DFT results

* CoNiB2 [P21/m], (100) face, 11.1 Å thick film: LDA electron work function 5.41 eV